Relaxed structures from a DFT study of interstitial Al in Mg3CdTe4 (P-43m)

They can include metastable forms and reference structures, such as a clean host or a free molecule. Learned potentials proposed many of the starting structures, and made any amorphous part.

A periodic cell (AlCd6Mg18Te24, charge +1), relaxed in r2SCAN+rVV10:
49
Lattice="6.4584 -6.4584 6.4584 6.4584 -6.4584 -6.4584 6.4584 12.9167 0" pbc="T T T"
Te 8.091 -4.785 -4.868
Te 11.33 4.896 -4.926
Te 11.27 -1.626 -4.824
Mg 9.665 -6.434 -3.281
Mg 6.462 -3.204 -3.276
Al 9.708 3.229 -3.255
Mg 9.673 -0.046 -3.227
Mg 12.973 3.254 -3.228
Mg 9.723 6.556 -3.214
Te 11.249 -4.795 -1.695
Te 14.56 -1.634 -1.698
Te 8.096 -8.056 -1.648
Te 4.86 -4.776 -1.632
Te 8.081 -1.634 -1.643
Te 4.828 1.627 -1.632
Te 11.363 1.566 -1.559
Te 8.046 4.893 -1.576
Cd 12.819 -6.547 -0.157
Mg 16.14 -3.226 -0.117
Mg 9.676 -9.671 -0.026
Cd 6.49 -6.417 -0.014
Mg 3.24 -3.19 -0.021
Mg 9.679 -3.234 -0.028
Cd 6.448 -0.014 -0.011
Mg 3.235 3.243 -0.027
Cd 13.032 -0.098 0.097
Mg 9.702 3.235 0.065
Cd 6.374 6.565 0.073
Te 14.489 -4.882 1.525
Te 11.268 -8.095 1.6
Te 8.112 -4.809 1.624
Te 11.267 -1.655 1.627
Te 4.814 -1.617 1.626
Te 8.08 1.633 1.612
Te 11.3 4.865 1.605
Te 8.107 8.135 1.624
Te 14.572 1.661 1.65
Mg 9.706 -6.445 3.196
Mg 6.458 -3.217 3.185
Mg 12.859 -3.238 3.229
Mg 9.678 0.005 3.191
Mg 6.452 3.226 3.195
Mg 12.916 3.268 3.2
Mg 9.694 6.478 3.194
Te 8.119 -8.091 4.773
Te 4.791 -4.776 4.769
Te 8.12 -1.651 4.767
Te 11.282 1.648 4.759
Cd 6.531 -6.352 6.314

A periodic cell (AlCd12Mg36Te48, charge -1), relaxed in r2SCAN+rVV10:
97
Lattice="6.4584 12.9167 6.4584 6.4584 6.4584 -12.9167 -6.4584 12.9167 -6.4584" pbc="T T T"
Te 1.586 20.962 -17.68
Mg 0.037 16.161 -16.095
Te 4.877 14.472 -14.483
Te 1.711 17.728 -14.536
Te 4.85 27.47 -14.481
Te 4.823 21.002 -14.425
Cd 0.082 19.37 -12.953
Mg 3.267 9.666 -12.919
Cd 0.026 12.919 -12.905
Mg -3.225 16.148 -12.89
Mg 3.276 16.113 -12.922
Cd 6.484 19.358 -12.851
Cd 6.459 32.269 -12.902
Mg 3.239 22.605 -12.826
Cd 6.503 25.874 -12.824
Te 4.927 11.259 -11.364
Te -1.606 17.803 -11.357
Te 1.676 14.538 -11.275
Te 8.079 14.522 -11.225
Te 4.829 17.707 -11.248
Te 1.647 20.986 -11.23
Te 4.845 24.217 -11.224
Te 8.141 27.495 -11.215
Mg 3.35 12.886 -9.799
Mg 0.005 16.202 -9.784
Mg 6.458 9.682 -9.677
Mg 3.222 19.318 -9.656
Mg -0.007 22.578 -9.674
Mg 6.478 22.59 -9.666
Mg 9.686 12.941 -9.611
Mg 6.426 16.089 -9.648
Mg 3.236 25.836 -9.645
Te 1.997 10.854 -8.493
Te -1.859 14.743 -8.508
Te 4.877 8.036 -8.103
Te 8.107 11.249 -8.05
Te 1.627 17.688 -8.057
Te 8.113 17.671 -8.111
Te 4.837 20.967 -8.109
Te 1.642 24.166 -8.089
Te 8.114 24.184 -8.078
Te 4.836 27.474 -8.066
Te 4.776 14.51 -8.042
Cd 0.439 12.734 -7.204
Cd 6.462 19.293 -6.507
Mg 3.256 22.571 -6.478
Cd 0.021 6.443 -6.417
Mg 3.289 9.562 -6.414
Mg -3.174 9.718 -6.398
Cd 6.454 12.873 -6.444
Mg 3.205 16.119 -6.376
Mg 9.685 16.12 -6.414
Cd 0.047 19.399 -6.443
Mg -2.882 15.844 -6.19
Al -0.776 13.939 -5.365
Te 8.129 20.902 -4.924
Te 4.84 24.16 -4.851
Te 1.66 8.047 -4.752
Te 4.806 11.252 -4.805
Te 8.077 14.521 -4.797
Te 4.835 17.746 -4.804
Te 11.297 17.704 -4.802
Te 1.691 21.007 -4.789
Te -1.606 11.178 -4.664
Te -1.598 17.868 -4.744
Te 1.846 14.746 -4.425
Mg 6.44 22.445 -3.362
Mg 3.155 25.794 -3.336
Mg -3.186 6.444 -3.2
Mg 3.252 6.353 -3.152
Mg -3.157 12.951 -3.23
Mg 6.447 16.129 -3.209
Mg 3.235 19.345 -3.161
Mg 9.702 19.35 -3.227
Mg 0.04 22.568 -3.175
Mg 0.113 3.244 -3.14
Mg 0.035 9.624 -3.128
Mg 3.284 12.847 -3.095
Mg -0.085 16.19 -3.135
Te 4.836 8.076 -1.605
Te 4.861 14.537 -1.572
Te 8.094 17.733 -1.63
Te 4.853 21.008 -1.593
Te 1.67 24.183 -1.605
Te 1.834 4.659 -1.485
Te 1.661 11.232 -1.532
Te 1.632 17.771 -1.53
Cd 0.166 6.368 -0.069
Cd 6.452 12.86 0.01
Mg 3.261 16.151 0.04
Mg 3.257 9.623 0.087
Te 8.034 14.544 1.579
Te 4.858 11.234 1.682
Te 1.676 14.543 1.675
Te 4.879 17.713 1.698
Mg 3.261 12.887 3.253
Te 4.856 14.533 4.817

A periodic cell (AlCd12Mg36Te48, charge -1), relaxed in r2SCAN+rVV10:
97
Lattice="6.4584 12.9167 6.4584 6.4584 6.4584 -12.9167 -6.4584 12.9167 -6.4584" pbc="T T T"
Te 1.571 21.042 -17.782
Te 1.612 17.829 -14.632
Mg 3.396 16.383 -13.077
Cd 6.45 12.944 -12.92
Cd -0.044 19.375 -12.925
Mg 3.194 22.613 -12.94
Cd 6.46 25.838 -12.912
Cd -0.874 14.101 -12.002
Al 0.583 11.854 -11.651
Te 4.975 17.846 -11.35
Te 4.803 11.299 -11.33
Te -1.674 17.691 -11.327
Te 1.617 20.994 -11.302
Te 4.812 24.185 -11.307
Te 1.945 15.078 -11.23
Mg 2.876 12.8 -9.956
Mg -2.861 12.908 -9.992
Mg 3.223 19.299 -9.772
Mg 6.468 29.12 -9.772
Mg 6.409 9.718 -9.71
Mg 9.671 12.922 -9.679
Mg 6.378 16.097 -9.693
Mg 9.667 19.346 -9.691
Mg 6.455 22.653 -9.654
Mg 3.212 25.826 -9.724
Mg 0.046 16.243 -9.629
Mg 9.585 25.827 -9.587
Mg 0.072 9.458 -9.501
Te 4.746 27.598 -8.292
Te 4.667 14.449 -8.235
Te 4.834 20.921 -8.192
Te 4.79 8.106 -8.107
Te 8.05 11.299 -8.101
Te -1.594 14.568 -8.096
Te 8.059 17.693 -8.12
Te 11.222 21.023 -8.105
Te 1.637 24.172 -8.108
Te 1.577 11.257 -7.982
Te 1.622 17.842 -8.019
Te 7.859 24.338 -7.954
Cd 6.37 12.994 -6.552
Mg 3.076 22.327 -6.6
Mg -3.264 16.12 -6.498
Mg 3.242 16.126 -6.537
Mg 9.672 16.128 -6.472
Cd 6.455 19.357 -6.471
Mg 9.606 22.689 -6.508
Mg 3.24 9.699 -6.425
Cd -0.015 12.962 -6.386
Cd -0.129 19.367 -6.414
Cd -0.047 6.413 -6.319
Te 8.052 14.533 -4.869
Te 4.805 17.725 -4.856
Te 11.295 17.769 -4.922
Te 8.123 20.973 -4.854
Te 1.646 8.097 -4.804
Te -1.673 11.304 -4.812
Te 4.849 11.303 -4.835
Te 1.666 14.591 -4.812
Te -1.708 17.693 -4.809
Te 1.512 20.933 -4.785
Te 4.62 23.493 -4.684
Mg 0.007 9.721 -3.256
Mg -3.256 13.001 -3.28
Mg 6.468 16.154 -3.258
Mg 9.718 19.348 -3.272
Mg 3.218 6.425 -3.247
Mg 6.447 9.683 -3.247
Mg 3.256 12.931 -3.24
Mg 0.007 16.173 -3.234
Mg 3.226 19.365 -3.245
Mg 0.046 22.668 -3.18
Te 1.61 4.819 -1.652
Te -1.616 8.108 -1.684
Te 4.785 8.098 -1.662
Te 1.648 11.317 -1.653
Te -1.642 14.588 -1.658
Te 8.014 17.824 -1.662
Te 1.758 24.326 -1.747
Te 4.853 14.561 -1.633
Te 1.642 17.733 -1.623
Te -1.623 21.021 -1.65
Te 4.769 20.896 -1.499
Mg 9.598 16.168 -0.131
Cd 0.025 25.835 -0.112
Mg 3.216 9.705 -0.006
Cd 6.475 12.901 -0.002
Cd 0.104 13.061 -0.028
Mg 3.278 16.175 0.005
Mg 3.191 22.657 -0.035
Te 1.634 8.106 1.634
Te 4.83 11.275 1.631
Te 8.142 14.523 1.599
Te 1.653 21.018 1.623
Te 1.689 14.63 1.673
Te 4.782 17.712 1.76
Mg 6.48 16.069 3.235

A periodic cell (AlCd12Mg36Te48, atomic moments summing to 0.5 μB), relaxed in r2SCAN+rVV10:
97
Lattice="6.4584 12.9167 6.4584 6.4584 6.4584 -12.9167 -6.4584 12.9167 -6.4584" pbc="T T T"
Mg 0.047 16.093 -16.096
Te 1.657 17.727 -14.526
Cd 0.109 12.871 -12.969
Mg -3.177 16.113 -12.935
Mg 3.261 16.12 -12.909
Cd 0.036 19.36 -12.87
Mg 3.265 22.594 -12.909
Mg 3.327 9.608 -12.813
Al 5.338 7.62 -11.658
Te 4.878 11.354 -11.267
Te 1.663 14.531 -11.285
Te -1.614 17.709 -11.275
Te 4.861 17.704 -11.284
Te 1.682 20.999 -11.267
Te 4.87 24.176 -11.278
Mg -3.116 12.914 -9.794
Mg 3.253 6.483 -9.683
Mg 0.005 9.676 -9.681
Mg 3.25 12.925 -9.667
Mg 0.011 16.101 -9.696
Mg 6.492 16.121 -9.679
Mg 3.26 19.333 -9.699
Mg 0.028 22.584 -9.691
Mg 6.512 22.59 -9.674
Mg 3.267 25.804 -9.692
Mg 6.461 9.712 -9.646
Te 1.664 11.255 -8.089
Te 8.124 11.291 -8.057
Te -1.628 14.527 -8.09
Te 4.854 14.544 -8.076
Te 1.661 17.689 -8.123
Te 8.114 17.73 -8.084
Te 4.849 20.98 -8.128
Te 8.2 24.115 -8.074
Te 1.66 24.177 -8.1
Te 4.867 27.409 -8.081
Te 4.86 8.077 -8.023
Cd 0.072 6.427 -6.48
Cd 0.027 12.887 -6.471
Mg 3.238 16.115 -6.455
Mg 9.675 16.102 -6.462
Mg -3.189 16.17 -6.466
Cd 0.028 19.333 -6.515
Cd 6.436 19.341 -6.463
Mg 3.268 22.577 -6.488
Mg -3.139 9.577 -6.424
Mg 3.246 9.674 -6.421
Cd 6.471 12.908 -6.43
Te 1.693 20.931 -4.893
Te 4.903 24.169 -4.896
Te 1.652 8.074 -4.808
Te -1.619 11.263 -4.828
Te 4.842 11.267 -4.803
Te 1.646 14.523 -4.822
Te 8.111 14.522 -4.803
Te -1.594 17.745 -4.83
Te 4.841 17.687 -4.82
Te 8.043 20.971 -4.82
Te -4.702 14.605 -4.745
Te 11.254 17.605 -4.747
Mg 0.046 3.266 -3.3
Mg 0.01 22.486 -3.342
Mg 3.248 6.428 -3.236
Mg 0.015 9.672 -3.238
Mg -3.187 12.88 -3.189
Mg 3.246 12.9 -3.221
Mg 0.013 16.121 -3.237
Mg 6.493 16.131 -3.212
Mg 3.253 19.325 -3.235
Mg -3.201 19.352 -3.219
Te 1.901 23.931 -1.893
Te -1.621 8.086 -1.65
Te 4.843 8.07 -1.658
Te 4.873 20.943 -1.65
Te 1.646 4.817 -1.631
Te 1.652 11.256 -1.642
Te -1.607 14.533 -1.624
Te 4.843 14.535 -1.635
Te 1.644 17.712 -1.638
Te 8.15 17.71 -1.639
Te -1.606 21.003 -1.639
Cd 0.253 25.535 -0.442
Cd 0.04 6.498 -0.008
Mg 3.258 9.664 -0.023
Cd 0.017 12.884 -0.008
Cd 6.487 12.903 -0.014
Mg 3.25 16.125 -0.004
Cd 0.025 19.36 -0.003
Te 1.686 8.092 1.646
Te 4.852 11.253 1.61
Te 1.637 14.532 1.605
Te 8.128 14.535 1.615
Te 4.851 17.748 1.589
Te 1.663 20.972 1.653
Mg 3.207 12.874 3.172
Mg 3.265 19.326 3.236
Te 4.792 14.605 4.641

A periodic cell (AlCd6Mg18Te24, charge +3), relaxed in HSE06:
49
Lattice="6.4584 -6.4584 6.4584 6.4584 -6.4584 -6.4584 6.4584 12.9167 0" pbc="T T T"
Te 8.178 -4.759 -4.78
Te 11.221 -1.715 -4.77
Te 11.307 4.806 -4.787
Al 9.701 -3.242 -3.257
Mg 9.7 -6.65 -3.249
Mg 6.262 -3.268 -3.241
Mg 9.698 0.179 -3.241
Mg 12.939 3.203 -3.23
Mg 9.678 6.438 -3.25
Te 11.235 -4.763 -1.738
Te 8.152 -1.715 -1.739
Te 4.855 1.588 -1.712
Te 8.129 4.751 -1.656
Te 1.688 -1.689 -1.644
Te 14.615 -1.618 -1.62
Te 11.329 1.629 -1.624
Te 14.552 4.784 -1.633
Te 11.264 8.024 -1.619
Cd 6.756 6.689 -0.273
Mg 3.252 3.222 -0.197
Mg 16.189 -3.208 0.007
Cd 12.964 -0.003 -0.019
Mg 9.775 3.248 -0.007
Mg 16.1 3.17 -0.005
Cd 12.915 6.401 -0.022
Mg 9.693 9.622 0.003
Mg 9.693 -3.24 0.145
Cd 13.133 -6.699 0.192
Cd 6.3 0.178 0.175
Te 11.222 -8.097 1.593
Te 8.076 -4.872 1.607
Te 14.532 -4.781 1.591
Te 4.868 -1.704 1.593
Te 11.316 -1.615 1.609
Te 8.177 1.615 1.592
Te 14.552 1.6 1.643
Te 11.321 4.812 1.646
Te 8.123 8.066 1.675
Mg 9.646 -6.473 3.207
Mg 6.486 -3.288 3.202
Mg 12.905 -3.202 3.201
Mg 9.757 0.002 3.206
Mg 6.67 3.238 3.218
Mg 12.935 3.204 3.204
Mg 9.747 6.435 3.221
Te 8.096 -1.622 4.736
Te 4.838 -4.799 4.822
Te 11.279 1.639 4.828
Cd 12.691 6.184 6.192

A periodic cell (AlCd6Mg18Te24, charge +2, net moment 1 μB), relaxed in HSE06:
49
Lattice="6.4584 -6.4584 6.4584 6.4584 -6.4584 -6.4584 6.4584 12.9167 0" pbc="T T T"
Te 8.117 -4.831 -4.847
Te 11.302 4.809 -4.812
Al 9.708 -3.247 -3.262
Mg 9.697 -6.62 -3.243
Mg 6.317 -3.26 -3.247
Mg 9.709 0.132 -3.244
Mg 12.934 3.207 -3.248
Mg 9.685 6.436 -3.247
Te 11.299 -4.833 -1.664
Te 8.11 -1.66 -1.669
Te 4.851 1.596 -1.699
Te 8.122 4.774 -1.65
Te 1.675 -1.675 -1.645
Te 14.599 -1.621 -1.628
Te 11.325 1.628 -1.63
Te 14.549 4.785 -1.633
Te 11.28 8.038 -1.628
Mg 3.247 3.218 -0.17
Cd 6.614 6.564 -0.146
Mg 16.182 -3.219 -0.005
Cd 12.961 0 -0.014
Mg 9.749 3.239 -0.012
Mg 16.124 3.18 -0.009
Cd 12.916 6.41 -0.016
Mg 9.694 9.637 -0.009
Cd 13.033 -6.585 0.086
Mg 9.702 -3.245 0.12
Cd 6.382 0.085 0.082
Te 11.249 -8.099 1.597
Te 8.083 -4.867 1.615
Te 14.549 -4.803 1.602
Te 4.857 -1.686 1.6
Te 11.32 -1.624 1.618
Te 8.155 1.611 1.594
Te 14.559 1.61 1.64
Te 4.835 4.803 1.613
Te 11.312 4.808 1.64
Te 8.116 8.07 1.646
Mg 9.665 -6.482 3.209
Mg 6.476 -3.274 3.205
Mg 12.926 -3.218 3.209
Mg 9.739 -0.003 3.208
Mg 6.633 3.227 3.215
Mg 12.933 3.207 3.217
Mg 9.732 6.444 3.214
Te 4.839 -4.815 4.816
Te 8.096 -1.629 4.752
Te 11.282 1.63 4.821
Cd 12.813 6.309 6.311

A periodic cell (AlCd6Mg18Te24, charge +1), relaxed in HSE06:
49
Lattice="6.4584 -6.4584 6.4584 6.4584 -6.4584 -6.4584 6.4584 12.9167 0" pbc="T T T"
Te 8.062 -4.838 -4.848
Te 11.297 -1.594 -4.849
Te 8.074 1.658 -4.798
Te 11.278 4.854 -4.782
Mg 6.404 -3.262 -3.248
Mg 9.712 0.05 -3.25
Mg 12.882 3.23 -3.204
Mg 6.453 3.266 -3.209
Mg 9.683 6.484 -3.196
Mg 9.57 -6.51 -3.125
Mg 12.964 -3.107 -3.126
Te 8.205 -1.75 -1.753
Te 11.259 -11.23 -1.622
Te 4.813 -4.804 -1.589
Te 11.285 -4.826 -1.614
Te 14.581 -1.565 -1.557
Te 4.825 1.631 -1.591
Te 11.266 1.633 -1.598
Te 8.083 4.848 -1.622
Te 14.482 4.796 -1.554
Cd 6.631 -0.17 -0.179
Mg 3.12 3.344 -0.05
Cd 19.314 -0.007 -0.028
Mg 9.676 3.263 -0.007
Cd 6.48 6.52 -0.023
Mg 9.642 9.707 0
Cd 12.902 -6.444 0.063
Mg 9.698 -3.25 0.057
Mg 16.15 -3.203 0.054
Cd 12.902 0.035 0.064
Mg 16.122 3.229 0.052
Cd 12.862 6.463 0.061
Te 4.823 -1.582 1.613
Al 4.894 1.565 1.556
Te 8.04 1.643 1.615
Te 11.26 -8.072 1.66
Te 8.065 -4.811 1.66
Te 11.253 -1.617 1.666
Te 14.534 1.654 1.69
Te 11.232 4.824 1.678
Te 8.076 8.125 1.662
Mg 9.649 -6.455 3.248
Mg 6.433 -3.213 3.233
Mg 9.679 0.04 3.237
Mg 9.677 6.502 3.249
Mg 12.885 3.244 3.255
Te 8.027 -1.56 4.788
Te 11.245 1.662 4.846
Te 14.521 4.841 4.833

A periodic cell (AlCd6Mg18Te24, net moment 1 μB), relaxed in HSE06:
49
Lattice="6.4584 -6.4584 6.4584 6.4584 -6.4584 -6.4584 6.4584 12.9167 0" pbc="T T T"
Te 7.995 -4.862 -4.84
Te 11.283 -1.545 -4.835
Te 8.06 1.68 -4.783
Te 11.229 4.823 -4.776
Mg 6.375 -3.283 -3.261
Mg 9.724 0.093 -3.251
Mg 9.669 -6.402 -3.201
Mg 12.857 -3.171 -3.174
Mg 12.896 3.273 -3.186
Mg 9.655 6.491 -3.211
Te 8.281 -1.829 -1.843
Te 4.736 1.738 -1.747
Te 8.068 -8.04 -1.604
Te 14.502 -1.589 -1.586
Te 17.689 1.637 -1.576
Te 11.249 1.7 -1.592
Te 8.068 4.866 -1.615
Te 11.225 8.118 -1.597
Te 8.07 11.299 -1.611
Te 11.297 -4.834 -1.534
Cd 6.691 -0.296 -0.269
Cd 6.424 -6.418 0.014
Mg 16.099 -3.198 0.025
Cd 19.295 -0.046 0.009
Cd 12.893 0.075 0.025
Mg 9.683 3.321 0.035
Mg 16.105 3.266 0.023
Cd 6.459 6.522 0.003
Mg 9.616 9.685 0.041
Cd 12.911 -6.464 0.089
Mg 9.719 -3.244 0.084
Mg 3.189 3.25 0.063
Al 5.222 1.273 1.253
Te 11.24 -1.539 1.649
Te 11.23 -8.074 1.677
Te 8.028 -4.775 1.651
Te 4.755 -1.747 1.738
Te 8.169 1.744 1.735
Te 14.524 1.68 1.671
Te 11.275 4.888 1.679
Te 8.048 8.113 1.692
Mg 9.607 -6.427 3.222
Mg 12.886 -3.132 3.212
Mg 6.438 -3.243 3.334
Mg 9.67 0.036 3.315
Mg 12.886 3.265 3.254
Mg 9.648 6.481 3.271
Te 8.066 -1.607 4.881
Te 11.264 1.69 4.866

A periodic cell (AlCd6Mg18Te24, charge -1), relaxed in HSE06:
49
Lattice="6.4584 -6.4584 6.4584 6.4584 -6.4584 -6.4584 6.4584 12.9167 0" pbc="T T T"
Te 7.967 -4.926 -4.885
Te 8.042 1.66 -4.795
Te 11.176 4.787 -4.833
Mg 9.702 -6.358 -3.253
Mg 6.347 -3.338 -3.322
Mg 12.666 -3.308 -3.288
Mg 9.76 0.08 -3.319
Mg 9.624 6.471 -3.261
Mg 12.863 3.276 -3.214
Te 8.474 -2.054 -2.084
Te 4.616 1.745 -1.884
Te 8.033 -8.018 -1.651
Te 8.07 4.812 -1.665
Te 14.377 -1.65 -1.641
Te 17.637 1.592 -1.595
Te 11.223 1.7 -1.609
Te 11.168 8.113 -1.635
Te 11.297 -4.922 -1.483
Cd 7.044 -0.374 -0.449
Mg 16.026 -3.223 -0.05
Cd 12.884 0.055 -0.012
Mg 16.058 3.265 -0.034
Cd 6.533 6.505 -0.031
Cd 12.851 6.504 -0.04
Mg 9.604 9.705 0.044
Cd 12.952 -6.556 0.086
Mg 9.731 -3.289 0.079
Mg 3.306 3.095 0.121
Mg 9.66 3.293 0.057
Al 5.55 1.018 1.036
Te 4.841 4.932 1.541
Te 7.952 -4.758 1.605
Te 11.21 -1.528 1.625
Te 14.491 1.679 1.638
Te 11.258 4.915 1.645
Te 11.188 -8.114 1.652
Te 8.046 8.105 1.692
Te 4.664 -1.783 1.811
Te 8.357 1.923 2.013
Mg 9.535 -6.434 3.149
Mg 12.819 -3.166 3.179
Mg 12.818 3.24 3.214
Mg 6.392 -3.241 3.346
Mg 9.578 6.416 3.278
Mg 9.662 -0.029 3.385
Te 14.494 4.797 4.793
Te 8.099 -1.724 4.939
Te 11.287 1.655 4.889
Cd 12.811 6.365 6.416

A periodic cell (AlCd6Mg18Te24, charge -2, net moment 1 μB), relaxed in HSE06:
49
Lattice="6.4584 -6.4584 6.4584 6.4584 -6.4584 -6.4584 6.4584 12.9167 0" pbc="T T T"
Te 7.98 -4.949 -4.826
Te 11.185 4.799 -4.826
Te 11.243 -1.439 -4.734
Mg 9.745 -6.4 -3.266
Mg 6.406 -3.306 -3.267
Mg 6.467 3.203 -3.227
Mg 12.917 3.286 -3.232
Mg 9.595 6.472 -3.242
Mg 12.689 -3.191 -3.139
Mg 9.545 0.108 -3.079
Te 4.387 1.801 -2.126
Te 8.073 -8.036 -1.65
Te 8.099 -1.851 -1.716
Te 11.169 8.099 -1.654
Te 14.464 -1.575 -1.617
Te 11.311 1.713 -1.635
Te 8.008 4.907 -1.618
Te 11.203 -4.854 -1.476
Cd 7.218 0.929 -1.171
Cd 12.948 -6.548 -0.053
Mg 16.065 -3.236 -0.076
Mg 9.191 2.802 -0.139
Mg 16.09 3.207 -0.07
Mg 3.292 -3.105 0.024
Cd 19.285 -0.064 -0.032
Cd 12.851 0.052 0.012
Cd 12.684 6.328 -0.044
Mg 9.586 -3.259 0.123
Cd 6.513 6.546 0.116
Mg 3.617 2.861 0.343
Al 5.754 1.027 1.08
Te 7.844 -4.911 1.546
Te 11.041 4.641 1.504
Te 11.237 -8.169 1.581
Te 14.513 -4.825 1.557
Te 11.254 -1.6 1.641
Te 14.502 1.681 1.625
Te 4.957 -1.607 1.707
Te 8.177 8.199 1.675
Te 8.214 1.657 2.29
Mg 9.487 -6.567 3.03
Mg 12.784 3.239 3.164
Mg 9.661 6.378 3.18
Mg 6.523 -3.244 3.339
Mg 9.754 -0.224 3.541
Te 14.472 4.768 4.795
Te 11.227 8.039 4.787
Te 11.331 1.638 4.899
Te 8.19 -1.886 5.092

A periodic cell (AlCd6Mg18Te24, charge -3), relaxed in HSE06 with forces of up to 0.10 eV/Å left:
49
Lattice="6.4584 -6.4584 6.4584 6.4584 -6.4584 -6.4584 6.4584 12.9167 0" pbc="T T T"
Te 7.885 -4.916 -4.841
Te 11.168 4.763 -4.83
Te 11.132 -1.369 -4.667
Mg 9.871 -6.175 -3.375
Mg 12.543 -3.328 -3.288
Mg 9.609 6.481 -3.254
Mg 6.375 -3.285 -3.221
Mg 12.997 3.341 -3.235
Mg 6.643 3.053 -3.091
Mg 9.41 0.327 -2.949
Te 4.294 2 -2.139
Te 8.16 -7.936 -1.711
Te 8.176 -1.909 -1.737
Te 14.404 -1.63 -1.733
Te 17.656 1.559 -1.656
Te 11.436 1.755 -1.634
Te 8.031 4.961 -1.584
Te 11.18 8.073 -1.629
Te 11.187 -4.805 -1.367
Cd 7.13 0.788 -1.12
Mg 9.135 2.684 -0.328
Mg 16.065 -3.201 -0.187
Cd 12.932 -6.562 -0.057
Mg 16.085 3.257 -0.092
Mg 3.287 -3.139 0.036
Cd 19.256 -0.098 -0.031
Cd 12.872 -0.024 -0.001
Cd 12.739 6.289 -0.039
Mg 9.594 -3.203 0.236
Cd 6.436 6.511 0.156
Mg 3.658 2.82 0.47
Al 5.739 0.858 1.036
Te 14.542 -4.789 1.441
Te 11.069 4.632 1.493
Te 11.217 -8.142 1.621
Te 7.845 -4.916 1.583
Te 14.527 1.676 1.588
Te 11.353 -1.633 1.728
Te 8.163 8.174 1.661
Te 4.884 -1.702 1.799
Te 8.235 1.689 2.202
Mg 9.522 -6.506 3.107
Mg 12.815 3.239 3.135
Mg 9.658 6.35 3.159
Mg 6.526 -3.272 3.389
Mg 9.738 -0.203 3.489
Te 14.488 4.764 4.807
Te 11.353 1.639 4.86
Te 8.184 -1.859 5.084

A periodic cell (AlCd6Mg18Te24, charge +3), relaxed in DD-RSH-CAM:
49
Lattice="6.4584 -6.4584 6.4584 6.4584 -6.4584 -6.4584 6.4584 12.9167 0" pbc="T T T"
Te 8.182 -4.755 -4.776
Te 11.216 -1.72 -4.766
Te 11.304 4.801 -4.785
Al 9.701 -3.242 -3.257
Mg 9.679 6.436 -3.252
Mg 9.7 -6.654 -3.249
Mg 6.258 -3.269 -3.241
Mg 9.699 0.183 -3.24
Mg 12.939 3.203 -3.232
Te 11.231 -4.758 -1.743
Te 8.157 -1.72 -1.744
Te 4.853 1.591 -1.716
Te 8.131 4.748 -1.659
Te 1.692 -1.693 -1.648
Te 14.62 -1.622 -1.623
Te 11.326 1.634 -1.626
Te 14.556 4.779 -1.636
Te 11.257 8.027 -1.621
Cd 6.751 6.684 -0.269
Mg 3.252 3.221 -0.201
Mg 16.189 -3.21 0.007
Cd 12.964 -0.003 -0.018
Mg 9.773 3.248 -0.006
Mg 16.102 3.169 -0.004
Cd 12.915 6.4 -0.021
Mg 9.693 9.625 0.003
Mg 9.693 -3.241 0.149
Cd 13.128 -6.693 0.186
Cd 6.306 0.174 0.169
Te 11.22 -8.1 1.596
Te 8.08 -4.869 1.613
Te 14.534 -4.779 1.594
Te 4.866 -1.706 1.595
Te 11.312 -1.619 1.615
Te 8.179 1.618 1.594
Te 14.557 1.604 1.647
Te 11.316 4.808 1.651
Te 8.126 8.07 1.676
Mg 9.648 -6.474 3.207
Mg 6.484 -3.288 3.204
Mg 12.907 -3.203 3.201
Mg 9.756 0.003 3.207
Mg 6.674 3.238 3.218
Mg 12.935 3.204 3.204
Mg 9.745 6.437 3.219
Te 8.1 -1.625 4.732
Te 4.834 -4.797 4.818
Te 11.276 1.643 4.825
Cd 12.696 6.187 6.197

A periodic cell (AlCd6Mg18Te24, charge +2, net moment 1 μB), relaxed in DD-RSH-CAM:
49
Lattice="6.4584 -6.4584 6.4584 6.4584 -6.4584 -6.4584 6.4584 12.9167 0" pbc="T T T"
Te 8.123 -4.826 -4.842
Te 11.299 4.806 -4.809
Al 9.708 -3.247 -3.262
Mg 9.698 -6.624 -3.243
Mg 6.312 -3.26 -3.246
Mg 9.709 0.136 -3.244
Mg 12.935 3.207 -3.249
Mg 9.685 6.435 -3.248
Te 11.294 -4.827 -1.67
Te 8.116 -1.666 -1.675
Te 4.849 1.599 -1.703
Te 8.124 4.771 -1.654
Te 1.679 -1.678 -1.649
Te 14.604 -1.625 -1.631
Te 11.322 1.634 -1.633
Te 14.553 4.78 -1.637
Te 11.274 8.042 -1.631
Mg 3.247 3.218 -0.174
Cd 6.612 6.562 -0.145
Mg 16.182 -3.22 -0.005
Cd 12.961 0 -0.013
Mg 9.748 3.239 -0.011
Mg 16.125 3.179 -0.008
Cd 12.916 6.409 -0.015
Mg 9.693 9.638 -0.009
Cd 13.032 -6.583 0.084
Mg 9.702 -3.245 0.124
Cd 6.384 0.083 0.079
Te 11.246 -8.102 1.6
Te 8.087 -4.864 1.621
Te 14.552 -4.799 1.604
Te 4.854 -1.689 1.603
Te 11.317 -1.628 1.623
Te 8.158 1.614 1.597
Te 14.563 1.614 1.644
Te 4.83 4.797 1.618
Te 11.307 4.804 1.644
Te 8.119 8.074 1.649
Mg 9.666 -6.483 3.21
Mg 6.474 -3.274 3.206
Mg 12.927 -3.219 3.209
Mg 9.739 -0.001 3.208
Mg 6.636 3.228 3.215
Mg 12.933 3.207 3.217
Mg 9.731 6.445 3.213
Te 8.1 -1.632 4.748
Te 4.835 -4.812 4.812
Te 11.279 1.633 4.818
Cd 12.814 6.31 6.313
